r2SCAN + spin-orbit coupling predicts that MgSbS2Br (C2/m) has a valence-band spin-splitting energy of 0.00 meV, a coefficient α of the SOC-induced valence-band spin splitting of 0.00 eV Å, a conduction band spin-splitting energy of 0.00 meV and a conduction-band spin-splitting constant α of 0.00 eV Å.
r2SCAN + spin-orbit coupling gives GaSb (R-3m) a valence-band spin-splitting energy of 0.00 meV, a coefficient α of the SOC-induced valence-band spin splitting of 0.00 eV Å, a conduction band spin-splitting energy of 0.00 meV and a conduction-band spin-splitting constant α of 0.00 eV Å.
r2SCAN + spin-orbit coupling gives NH4CuWSe4 (P1) a valence-band spin-splitting energy of 66 meV, a coefficient α of the SOC-induced valence-band spin splitting of 0.32 eV Å, a conduction band spin-splitting energy of 8 meV and a conduction-band spin-splitting constant α of 0.12 eV Å.
r2SCAN + spin-orbit coupling predicts that Cu2CaSi8O20 (P-421c) has a valence-band spin-splitting energy of 0.00 meV and a conduction band spin-splitting energy of 0.00 meV.
r2SCAN + spin-orbit coupling predicts that P4O3S6 (P21/m) has a valence-band spin-splitting energy of 0.00 meV, a coefficient α of the SOC-induced valence-band spin splitting of 0.00 eV Å, a conduction band spin-splitting energy of 0.00 meV and a conduction-band spin-splitting constant α of 0.00 eV Å.
r2SCAN + spin-orbit coupling predicts that C15H17NO3 (P21) has a valence-band spin-splitting energy of 0.00 meV and a conduction band spin-splitting energy of 0.00 meV.
r2SCAN + spin-orbit coupling predicts that K2In2GeO6 (C2/m) has a valence-band spin-splitting energy of 0.00 meV, a coefficient α of the SOC-induced valence-band spin splitting of 0.00 eV Å, a conduction band spin-splitting energy of 0.00 meV and a conduction-band spin-splitting constant α of 0.00 eV Å.
r2SCAN + spin-orbit coupling gives ordered In0.5Ga1.5O3 (Cm) a valence-band spin-splitting energy of 0.00 meV and a conduction band spin-splitting energy of 0.00 meV.
r2SCAN + spin-orbit coupling predicts that RbAlS2O8 (P-3m1) has a valence-band spin-splitting energy of 0.00 meV, a coefficient α of the SOC-induced valence-band spin splitting of 0.00 eV Å, a conduction band spin-splitting energy of 0.00 meV and a conduction-band spin-splitting constant α of 0.00 eV Å.
r2SCAN + spin-orbit coupling gives AuKSe (Cmcm) a valence-band spin-splitting energy of 0.00 meV, a coefficient α of the SOC-induced valence-band spin splitting of 0.00 eV Å, a conduction band spin-splitting energy of 0.00 meV and a conduction-band spin-splitting constant α of 0.00 eV Å.
r2SCAN + spin-orbit coupling gives CuSe2Cl (P21/c) a valence-band spin-splitting energy of 0.00 meV, a coefficient α of the SOC-induced valence-band spin splitting of 0.00 eV Å, a conduction band spin-splitting energy of 0.00 meV and a conduction-band spin-splitting constant α of 0.00 eV Å.
r2SCAN + spin-orbit coupling gives C18H11BF2N2O2 (P21) a valence-band spin-splitting energy of 0.00 meV and a conduction band spin-splitting energy of 0.00 meV.
r2SCAN + spin-orbit coupling predicts that C13H22B2N2Zn (P-1) has a valence-band spin-splitting energy of 0.00 meV, a coefficient α of the SOC-induced valence-band spin splitting of 0.00 eV Å, a conduction band spin-splitting energy of 0.00 meV and a conduction-band spin-splitting constant α of 0.00 eV Å.
r2SCAN + spin-orbit coupling predicts that C16H13Br2NO (P21/m) has a valence-band spin-splitting energy of 0.00 meV, a coefficient α of the SOC-induced valence-band spin splitting of 0.00 eV Å, a conduction band spin-splitting energy of 0.00 meV and a conduction-band spin-splitting constant α of 0.00 eV Å.
r2SCAN + spin-orbit coupling predicts that Ag3SbBr2Cl6 (C2/m) has a valence-band spin-splitting energy of 0.00 meV, a coefficient α of the SOC-induced valence-band spin splitting of 0.00 eV Å, a conduction band spin-splitting energy of 0.00 meV and a conduction-band spin-splitting constant α of 0.00 eV Å.
r2SCAN + spin-orbit coupling predicts that Al2CaO4 (P21/m) has a valence-band spin-splitting energy of 0.00 meV, a coefficient α of the SOC-induced valence-band spin splitting of 0.00 eV Å, a conduction band spin-splitting energy of 0.00 meV and a conduction-band spin-splitting constant α of 0.00 eV Å.
r2SCAN + spin-orbit coupling predicts that N2H8S2O8 (P21/c) has a valence-band spin-splitting energy of 0.00 meV, a coefficient α of the SOC-induced valence-band spin splitting of 0.00 eV Å, a conduction band spin-splitting energy of 0.00 meV and a conduction-band spin-splitting constant α of 0.00 eV Å.
r2SCAN + spin-orbit coupling gives W3ZrTl2O12 (R-3m) a valence-band spin-splitting energy of 0.00 meV, a coefficient α of the SOC-induced valence-band spin splitting of 0.00 eV Å, a conduction band spin-splitting energy of 0.00 meV and a conduction-band spin-splitting constant α of 0.00 eV Å.
r2SCAN + spin-orbit coupling gives SnHgGeO5 (C2/c) a valence-band spin-splitting energy of 0.00 meV, a coefficient α of the SOC-induced valence-band spin splitting of 0.00 eV Å, a conduction band spin-splitting energy of 0.00 meV and a conduction-band spin-splitting constant α of 0.00 eV Å.
r2SCAN + spin-orbit coupling gives Y2BaF8 (P4/mmm) a valence-band spin-splitting energy of 0.00 meV, a coefficient α of the SOC-induced valence-band spin splitting of 0.00 eV Å, a conduction band spin-splitting energy of 0.00 meV and a conduction-band spin-splitting constant α of 0.00 eV Å.
r2SCAN + spin-orbit coupling gives C8H11Cl2N3O4 (P-1) a valence-band spin-splitting energy of 0.00 meV, a coefficient α of the SOC-induced valence-band spin splitting of 0.00 eV Å, a conduction band spin-splitting energy of 0.00 meV and a conduction-band spin-splitting constant α of 0.00 eV Å.
r2SCAN + spin-orbit coupling gives FeLi3NaH6 (R-3m) a valence-band spin-splitting energy of 0.00 meV, a coefficient α of the SOC-induced valence-band spin splitting of 0.00 eV Å, a conduction band spin-splitting energy of 0.00 meV and a conduction-band spin-splitting constant α of 0.00 eV Å.
r2SCAN + spin-orbit coupling predicts that Al2Ba3N4 (Pnna) has a valence-band spin-splitting energy of 0.00 meV, a coefficient α of the SOC-induced valence-band spin splitting of 0.00 eV Å, a conduction band spin-splitting energy of 0.00 meV and a conduction-band spin-splitting constant α of 0.00 eV Å.
r2SCAN + spin-orbit coupling predicts that C13H10ClN3O3 (P-1) has a valence-band spin-splitting energy of 0.00 meV, a coefficient α of the SOC-induced valence-band spin splitting of 0.00 eV Å, a conduction band spin-splitting energy of 0.00 meV and a conduction-band spin-splitting constant α of 0.00 eV Å.
r2SCAN + spin-orbit coupling gives LaSnTe3 (C2/m) a valence-band spin-splitting energy of 0.00 meV, a coefficient α of the SOC-induced valence-band spin splitting of 0.00 eV Å, a conduction band spin-splitting energy of 0.00 meV and a conduction-band spin-splitting constant α of 0.00 eV Å.
r2SCAN + spin-orbit coupling predicts that stannite ZnCu2GeS4 has a valence-band spin-splitting energy of 0.00 meV, a coefficient α of the SOC-induced valence-band spin splitting of 0.07 eV Å, a conduction band spin-splitting energy of 0.00 meV and a conduction-band spin-splitting constant α of 0.12 eV Å.
r2SCAN + spin-orbit coupling gives V2TiCrO10 (P-4m2) a valence-band spin-splitting energy of 0.00 meV, a conduction band spin-splitting energy of 0.00 meV and a conduction-band spin-splitting constant α of 0.05 eV Å.
r2SCAN + spin-orbit coupling predicts that InLiCl4 (C2/m) has a valence-band spin-splitting energy of 0.00 meV, a coefficient α of the SOC-induced valence-band spin splitting of 0.00 eV Å, a conduction band spin-splitting energy of 0.00 meV and a conduction-band spin-splitting constant α of 0.00 eV Å.
r2SCAN + spin-orbit coupling gives TlI (Fm-3m) a valence-band spin-splitting energy of 0.00 meV, a coefficient α of the SOC-induced valence-band spin splitting of 0.00 eV Å, a conduction band spin-splitting energy of 0.00 meV and a conduction-band spin-splitting constant α of 0.00 eV Å.
r2SCAN + spin-orbit coupling gives C16H19ClFN (P-1) a valence-band spin-splitting energy of 0.00 meV, a coefficient α of the SOC-induced valence-band spin splitting of 0.00 eV Å, a conduction band spin-splitting energy of 0.00 meV and a conduction-band spin-splitting constant α of 0.00 eV Å.
r2SCAN + spin-orbit coupling gives Y2H4S (R-3m) a valence-band spin-splitting energy of 0.00 meV, a coefficient α of the SOC-induced valence-band spin splitting of 0.00 eV Å, a conduction band spin-splitting energy of 0.00 meV and a conduction-band spin-splitting constant α of 0.00 eV Å.
r2SCAN + spin-orbit coupling predicts that La3Si6N11 (P4bm) has a valence-band spin-splitting energy of 0.00 meV and a conduction band spin-splitting energy of 0.00 meV.